gas-phase reaction SiMe2(NH2)2 → SiMe2(NH2) + NH2 by a collision-limit estimate on CCSD(T)//PBE0-D3(BJ) (remark: not checked against measurements) -> log10(k∞,max/s⁻¹) at 200 °C -31.7, log10(k∞,max/s⁻¹) at 300 °C -22.9, log10(k∞,max/s⁻¹) at 400 °C -16.8
gas-phase reaction AlMe3(SMe2) → AlMe3 + Me2S by a collision-limit estimate on CCSD(T)//PBE0-D3(BJ) (remark: not checked against measurements) -> log10(k∞,max/s⁻¹) at 200 °C 10.0, log10(k∞,max/s⁻¹) at 300 °C 11.3, log10(k∞,max/s⁻¹) at 400 °C 12.2
gas-phase reaction BiMe2(NEt2) → BiMe2 + NEt2 by a collision-limit estimate on ωB97M(2)//PBE0-D3(BJ) (remark: not checked against measurements) -> log10(k∞,max/s⁻¹) at 200 °C -0.5, log10(k∞,max/s⁻¹) at 300 °C 3.0, log10(k∞,max/s⁻¹) at 400 °C 5.4
gas-phase reaction Al(NMe2)3 → Al(NMe2)2 + NMe2 by a collision-limit estimate on r2SCAN-D4//PBE0-D3(BJ) (remark: not checked against measurements) -> log10(k∞,max/s⁻¹) at 200 °C -18.4, log10(k∞,max/s⁻¹) at 300 °C -11.7, log10(k∞,max/s⁻¹) at 400 °C -6.9
gas-phase reaction TiCpBr3 → TiCpBr2 + Br by a collision-limit estimate on ωB97M-V//PBE0-D3(BJ) (remark: not checked against measurements; unsure, as CCSD(T) disagrees) -> log10(k∞,max/s⁻¹) at 200 °C -11.0, log10(k∞,max/s⁻¹) at 300 °C -6.2, log10(k∞,max/s⁻¹) at 400 °C -2.8
gas-phase reaction V(NtBu)Br3 → V(NtBu)Br2 + Br by a collision-limit estimate on CCSD(T)//PBE0-D3(BJ) (remark: not checked against measurements) -> log10(k∞,max/s⁻¹) at 200 °C -13.1, log10(k∞,max/s⁻¹) at 300 °C -7.6, log10(k∞,max/s⁻¹) at 400 °C -3.8
gas-phase reaction RhCp(CO)(NMe3) → RhCp(NMe3) + CO by a collision-limit estimate on CCSD(T)//PBE0-D3(BJ) (remark: not checked against measurements) -> log10(k∞,max/s⁻¹) at 200 °C -5.3, log10(k∞,max/s⁻¹) at 300 °C -1.0, log10(k∞,max/s⁻¹) at 400 °C 2.0
gas-phase reaction BiH2 → BiH + H by a collision-limit estimate on PBE0-D3(BJ) (remark: not checked against measurements; spin-orbit coupling is treated only roughly) -> log10(k∞,max/s⁻¹) at 200 °C -6.9, log10(k∞,max/s⁻¹) at 300 °C -3.0, log10(k∞,max/s⁻¹) at 400 °C -0.3
gas-phase reaction FeCp2 → FeCp + Cp by a collision-limit estimate on PBE0-D3(BJ) (remark: not checked against measurements; a ground state's spin is unsure) -> log10(k∞,max/s⁻¹) at 200 °C -18.9, log10(k∞,max/s⁻¹) at 300 °C -11.6, log10(k∞,max/s⁻¹) at 400 °C -6.5
the gas-phase reaction Cr(nacnac)3 → Cr(nacnac)2 + nacnac, nacnac: N,N'-dimethyl-2,4-pentanediiminato by a collision-limit estimate on r2SCAN-D4//PBE0-D3(BJ) (remark: not checked against measurements) -> log10(k∞,max/s⁻¹) at 200 °C -10.5, log10(k∞,max/s⁻¹) at 300 °C -4.7, log10(k∞,max/s⁻¹) at 400 °C -0.6
gas-phase reaction GaH2(NH2) → GaH2 + NH2 by a collision-limit estimate on r2SCAN-D4//PBE0-D3(BJ) (remark: not checked against measurements) -> log10(k∞,max/s⁻¹) at 200 °C -23.3, log10(k∞,max/s⁻¹) at 300 °C -16.1, log10(k∞,max/s⁻¹) at 400 °C -11.1
gas-phase reaction InMe2(NEtMe) → InMe(NEtMe) + Me by a collision-limit estimate on PBE0-D3(BJ) (remark: not checked against measurements) -> log10(k∞,max/s⁻¹) at 200 °C -10.5, log10(k∞,max/s⁻¹) at 300 °C -5.6, log10(k∞,max/s⁻¹) at 400 °C -2.1
gas-phase reaction BMe2(dmp) → BMe2 + dmp, dmp: 3-dimethylaminopropyl by a collision-limit estimate on PBE0-D3(BJ) (remark: not checked against measurements) -> log10(k∞,max/s⁻¹) at 200 °C -28.7, log10(k∞,max/s⁻¹) at 300 °C -19.8, log10(k∞,max/s⁻¹) at 400 °C -13.5
gas-phase reaction TeH(tBu) → TeH + tBu by a collision-limit estimate on r2SCAN-D4//PBE0-D3(BJ) (remark: not checked against measurements; spin-orbit coupling is treated only roughly) -> log10(k∞,max/s⁻¹) at 200 °C -0.7, log10(k∞,max/s⁻¹) at 300 °C 2.6, log10(k∞,max/s⁻¹) at 400 °C 4.8
gas-phase reaction ScCl2(OtBu) → ScCl2 + OtBu by a collision-limit estimate on ωB97M-V//PBE0-D3(BJ) (remark: not checked against measurements; unsure, as CCSD(T) disagrees) -> log10(k∞,max/s⁻¹) at 200 °C -35.6, log10(k∞,max/s⁻¹) at 300 °C -26.1, log10(k∞,max/s⁻¹) at 400 °C -19.5
gas-phase reaction B(NH2)2(NMe2) → B(NH2)2 + NMe2 by a collision-limit estimate on CCSD(T)//PBE0-D3(BJ) (remark: not checked against measurements) -> log10(k∞,max/s⁻¹) at 200 °C -32.3, log10(k∞,max/s⁻¹) at 300 °C -23.3, log10(k∞,max/s⁻¹) at 400 °C -17.0
gas-phase reaction B(CF3)Cl2 → BCl2 + CF3 by a collision-limit estimate on CCSD(T)//PBE0-D3(BJ) (remark: not checked against measurements) -> log10(k∞,max/s⁻¹) at 200 °C -27.3, log10(k∞,max/s⁻¹) at 300 °C -19.3, log10(k∞,max/s⁻¹) at 400 °C -13.7
the gas-phase reaction Cr(CO)5(NCMe) → Cr(CO)4(NCMe) + CO, NCMe: acetonitrile by a collision-limit estimate on PBE0-D3(BJ) (remark: not checked against measurements) -> log10(k∞,max/s⁻¹) at 200 °C 1.0, log10(k∞,max/s⁻¹) at 300 °C 4.2, log10(k∞,max/s⁻¹) at 400 °C 6.4
gas-phase reaction Si(NMe2)3(OSiMe3) → Si(NMe2)3 + OSiMe3 by a collision-limit estimate on r2SCAN-D4//PBE0-D3(BJ) (remark: not checked against measurements) -> log10(k∞,max/s⁻¹) at 200 °C -39.7, log10(k∞,max/s⁻¹) at 300 °C -29.1, log10(k∞,max/s⁻¹) at 400 °C -21.7
gas-phase reaction W(PF3)6 → W(PF3)5 + PF3 by a collision-limit estimate on PBE0-D3(BJ) (remark: not checked against measurements) -> log10(k∞,max/s⁻¹) at 200 °C -2.9, log10(k∞,max/s⁻¹) at 300 °C 1.3, log10(k∞,max/s⁻¹) at 400 °C 4.2
gas-phase reaction Pb(OH)2 → Pb(OH) + OH by a collision-limit estimate on ωB97M(2)//PBE0-D3(BJ) (remark: not checked against measurements) -> log10(k∞,max/s⁻¹) at 200 °C -19.4, log10(k∞,max/s⁻¹) at 300 °C -13.0, log10(k∞,max/s⁻¹) at 400 °C -8.5
gas-phase reaction [Y(OtBu)3]2 → 2 Y(OtBu)3 by a collision-limit estimate on ωB97M-V//PBE0-D3(BJ) (remark: not checked against measurements) -> log10(k∞,max/s⁻¹) at 200 °C -9.7, log10(k∞,max/s⁻¹) at 300 °C -3.8, log10(k∞,max/s⁻¹) at 400 °C 0.3
gas-phase reaction TiI3 → TiI2 + I by a collision-limit estimate on ωB97M(2)//PBE0-D3(BJ) (remark: not checked against measurements) -> log10(k∞,max/s⁻¹) at 200 °C -15.0, log10(k∞,max/s⁻¹) at 300 °C -9.5, log10(k∞,max/s⁻¹) at 400 °C -5.6
gas-phase reaction [La(OMe)3]2 → 2 La(OMe)3 by a collision-limit estimate on PBE0-D3(BJ) (remark: not checked against measurements) -> log10(k∞,max/s⁻¹) at 200 °C -2.6, log10(k∞,max/s⁻¹) at 300 °C 1.3, log10(k∞,max/s⁻¹) at 400 °C 3.9
the gas-phase reaction YCl2 → YCl + Cl by a collision-limit estimate on ωB97M-V//PBE0-D3(BJ) (remark: not checked against measurements) -> log10(k∞,max/s⁻¹) at 200 °C -37.2, log10(k∞,max/s⁻¹) at 300 °C -28.0, log10(k∞,max/s⁻¹) at 400 °C -21.6
gas-phase reaction NBr3 → NBr2 + Br by a collision-limit estimate on r2SCAN-D4//PBE0-D3(BJ) (remark: not checked against measurements) -> log10(k∞,max/s⁻¹) at 200 °C 5.8, log10(k∞,max/s⁻¹) at 300 °C 7.7, log10(k∞,max/s⁻¹) at 400 °C 9.0
gas-phase reaction SbMe3 → SbMe2 + Me by a collision-limit estimate on PBE0-D3(BJ) (remark: not checked against measurements) -> log10(k∞,max/s⁻¹) at 200 °C -8.5, log10(k∞,max/s⁻¹) at 300 °C -3.8, log10(k∞,max/s⁻¹) at 400 °C -0.6
the gas-phase reaction Re(CF3)(CO)5 → Re(CO)5 + CF3 by a collision-limit estimate on r2SCAN-D4//PBE0-D3(BJ) (remark: not checked against measurements) -> log10(k∞,max/s⁻¹) at 200 °C -8.8, log10(k∞,max/s⁻¹) at 300 °C -4.0, log10(k∞,max/s⁻¹) at 400 °C -0.6
gas-phase reaction WF5 → WF4 + F by a collision-limit estimate on r2SCAN-D4//PBE0-D3(BJ) (remark: not checked against measurements) -> log10(k∞,max/s⁻¹) at 200 °C -35.8, log10(k∞,max/s⁻¹) at 300 °C -26.7, log10(k∞,max/s⁻¹) at 400 °C -20.3
gas-phase reaction ZnCpMe → ZnMe + Cp by a collision-limit estimate on ωB97M-V//PBE0-D3(BJ) (remark: not checked against measurements; unsure, as CCSD(T) disagrees) -> log10(k∞,max/s⁻¹) at 200 °C -13.9, log10(k∞,max/s⁻¹) at 300 °C -8.0, log10(k∞,max/s⁻¹) at 400 °C -3.9
gas-phase reaction SnMe3(NMe2) → SnMe3 + NMe2 by a collision-limit estimate on r2SCAN-D4//PBE0-D3(BJ) (remark: not checked against measurements) -> log10(k∞,max/s⁻¹) at 200 °C -6.8, log10(k∞,max/s⁻¹) at 300 °C -2.2, log10(k∞,max/s⁻¹) at 400 °C 0.9
gas-phase reaction Zr(NMe2)(OH)3 → Zr(NMe2)(OH)2 + OH by a collision-limit estimate on ωB97M(2)//PBE0-D3(BJ) (remark: not checked against measurements) -> log10(k∞,max/s⁻¹) at 200 °C -40.1, log10(k∞,max/s⁻¹) at 300 °C -30.2, log10(k∞,max/s⁻¹) at 400 °C -23.3